| Compound | Symmetry | Case | Functional | Remark | Result |
|---|---|---|---|---|---|
| SnSSe | P3m1 | isolated sheet, 4 layers | PBE+D3(BJ) | - | harmonic average of the effective mass of holes over crystal directions 0.333 mₑ |
| AgKBr$_{2}$ | P-3m1 | - | PBE+D3 | - | harmonic average of the effective mass of holes over crystal directions 1.105 mₑ |
| InGaS2 | - | sheet | r²SCAN | - | harmonic average of the effective mass of holes over crystal directions 3.869 mₑ |
| Ba2Sr3Ta2Nb2O15 | P3m1 | - | GGA-PBE | - | harmonic average of the effective mass of holes over crystal directions 1.443 mₑ |
| Li4Ta3NbO12 | R3 | - | GGA-PBEsol | - | harmonic average of the effective mass of holes over crystal directions 3.823 mₑ; mixing enthalpy with respect to R3c LiNbO$_{3}$ and R3c LiTaO$_{3}$ 1.197 meV per atom |
| BiNbTa$_{2}$Na$_{4}$O$_{12}$ | I4/mmm | - | GGA-PBE | doubtful | harmonic average of the effective mass of holes over crystal directions 1.856 mₑ |
| Ba3SrSn4O8 | P1 | - | GGA-PBEsol | - | harmonic average of the effective mass of holes over crystal directions 0.840 mₑ; mixing enthalpy with respect to P21/c BaSnO$_{2}$ and P21/c SrSnO$_{2}$ 5.388 meV per atom |
| BiSbSTe$_{2}$ | R3m | - | MS2 | - | harmonic average of the effective mass of holes over crystal directions 0.125 mₑ |
| In$_{4}$Te$_{2}$SeS | Cm | isolated sheet, 1 layer | rev-vdW-DF2 | - | harmonic average of the effective mass of holes over crystal directions 0.213 mₑ |
| lead selenite | - | isolated sheet | r²SCAN | - | harmonic average of the effective mass of holes over crystal directions 2.134 mₑ |
| Zr$_{2}$Si$_{2}$SO$_{7}$ | Cm | - | SCAN | - | harmonic average of the effective mass of holes over crystal directions 1.572 mₑ |
| CdZnCl2Br2 | Cm | sheet, 1 layer | PBE+D3(BJ) | - | harmonic average of the effective mass of holes over crystal directions 0.902 mₑ |
| HfGeZrTiO8 | I-4 | - | WC | - | harmonic average of the effective mass of holes over crystal directions 2.023 mₑ |
| Th$_{4}$O$_{4}$Se$_{3}$S | I4mm | - | GGA-PBEsol | - | harmonic average of the effective mass of holes over crystal directions 0.349 mₑ; polycrystalline shear modulus in the Voigt-Reuss-Hill approximation 66.47 GPa; Young's modulus (Voigt–Reuss–Hill average) 171.1 GPa; max. Γ phonon freq. (computed cell) 492.3 cm^-1; mixing enthalpy with respect to P4/nmm ThOSe and P4/nmm ThOS 7.661 meV per atom; ν (Hill average) 0.287 |
| AlScGaIn$_{3}$N$_{6}$ | Cm | - | GGA-PBEsol | doubtful | harmonic average of the effective mass of holes over crystal directions 0.493 mₑ |
| Sn$_{3}$ZnO$_{4}$ | I4mm | isolated sheet, 3 layers | LDA | - | harmonic average of the effective mass of holes over crystal directions 0.969 mₑ |